Computed values

1. YTiZr2 [P3m1], lutetium incorporated on the zirconium sublattice (Lu_Zr) (site 2 of 6), x_Lu = 16.7%: r²SCAN electronic DOS in a window of about ±0.4 eV centered on the Fermi energy 1.181 states/eV per atom
2. TaW2N3 [Amm2], carbon incorporated on the nitrogen sublattice (C_N) (next to 6 W), biaxial strain: -1.5%, strain plane: (100) ({0001} in the hexagonal basis), C doping level: 6.67%: GGA-PBEsol electronic DOS in a window of about ±0.4 eV centered on the Fermi energy 0.392 states/eV per atom
3. ordered Ta0.4Nb0.6N [P-6m2], neutral nitrogen vacancy (V_N) (site 3 of 3), supercell size: 40 atoms: r²SCAN electronic DOS in a window of about ±0.4 eV centered on the Fermi energy 0.169 states/eV per atom
4. NbCrN2 [P3m1]: SCAN electronic DOS in a window of about ±0.4 eV centered on the Fermi energy 0.470 states/eV per atom, spin polarization near EF 2.01 %, largest local magnetic moment (spin contribution) 2.194 Bohr magnetons
5. NiSnSb2 [R3m], iron incorporated on the nickel sublattice (Fe_Ni), substitution level 1/7: TPSS electronic DOS in a window of about ±0.4 eV centered on the Fermi energy 0.569 states/eV per atom
6. ordered Ta0.5Nb0.5WO4 [Cmm2]: LAK electronic DOS in a window of about ±0.4 eV centered on the Fermi energy 0.334 states/eV per atom
7. Nb3MoN4 [Pmm2]: SCAN electronic DOS in a window of about ±0.4 eV centered on the Fermi energy 0.230 states/eV per atom
8. TaHfC2 [P-6m2]: GGA-PBE electronic DOS in a window of about ±0.4 eV centered on the Fermi energy 0.287 states/eV per atom
9. Si5C3Ge2 [I-4m2], indium incorporated on the silicon sublattice (In_Si) (site 3 of 3), x_In = 20%: r²SCAN electronic DOS in a window of about ±0.4 eV centered on the Fermi energy 0.116 states/eV per atom
10. NbWSe4 [P-6m2], neutral Se interstitial, 54-atom cell: r²SCAN electronic DOS in a window of about ±0.4 eV centered on the Fermi energy 0.262 states/eV per atom
11. cubic NbC, neutral carbon vacancy (V_C), supercell size: 54 atoms: optB88-vdW electronic DOS in a window of about ±0.4 eV centered on the Fermi energy 0.400 states/eV per atom
12. TiMo7 [Cmmm], niobium incorporated on the molybdenum sublattice (Nb_Mo) (site 1 of 4), x_Nb = 14.3%: AM05 electronic DOS in a window of about ±0.4 eV centered on the Fermi energy 0.649 states/eV per atom
13. Zr3CN [R3c]: LDA electronic DOS in a window of about ±0.4 eV centered on the Fermi energy 0.626 states/eV per atom
14. C15 HfZn2 [Fd-3m]: GGA-PBEsol electronic DOS in a window of about ±0.4 eV centered on the Fermi energy 0.925 states/eV per atom
15. ZrVC2 [P4/mmm]: LDA electronic DOS in a window of about ±0.4 eV centered on the Fermi energy 0.441 states/eV per atom
16. Sn5Ge2Si3 [R3m], Tl substituting for Sn (site 2 of 5), 20% Tl: r2SCAN+SOC electronic DOS in a window of about ±0.4 eV centered on the Fermi energy 0.341 states/eV per atom
17. Ti2CGe MAX phase [P6_3/mmc]: GGA-PBEsol (remark: doubtful: the average over energy may be far from the value at the Fermi level itself, and can even change the other way) electronic DOS in a window of about ±0.4 eV centered on the Fermi energy 0.416 states/eV per atom
18. In2NAs [P3m1]: GGA-PBEsol electronic DOS in a window of about ±0.4 eV centered on the Fermi energy 0.185 states/eV per atom
19. cubic Laves phase ScNi2: GGA-PBE electronic DOS in a window of about ±0.4 eV centered on the Fermi energy 0.837 states/eV per atom
20. delta-WN [P-6m2]: LDA electronic DOS in a window of about ±0.4 eV centered on the Fermi energy 0.486 states/eV per atom
21. Ru4IrCu3Al6 [Amm2]: rSCAN electronic DOS in a window of about ±0.4 eV centered on the Fermi energy 0.456 states/eV per atom
22. ordered AgTaS1.5Te1.5 [Amm2], cadmium incorporated on the silver sublattice (Cd_Ag), substitution level 1/6: GGA-PBE electronic DOS in a window of about ±0.4 eV centered on the Fermi energy 0.213 states/eV per atom
23. Ti3CN2 [Immm]: GGA-PBE electronic DOS in a window of about ±0.4 eV centered on the Fermi energy 0.346 states/eV per atom
24. WVS4 [P-6m2], phosphorus incorporated on the sulfur sublattice (P_S) (next to 3 V), x_P = 25%: GGA-PBEsol electronic DOS in a window of about ±0.4 eV centered on the Fermi energy 0.563 states/eV per atom, net spin magnetic moment per cell 0.001 Bohr magnetons, largest local magnetic moment (spin contribution) 0.001 Bohr magnetons